{"compound": "gaseous HfCl2(NH3)", "system": "name: amminedichlorohafnium", "method": "ωB97X-D3(BJ)", "shortest Hf–Cl bond length (central atom to ligand) [Å]": 2.325, "largest Hf–Cl separation between centre and ligand [Å]": 2.376, "distance between Hf and N [Å]": 2.524, "Cl–Hf–Cl angle [degrees]": 131, "smallest Cl–Hf–N valence angle [degrees]": 79, "widest Cl–Hf–N angle [degrees]": 150}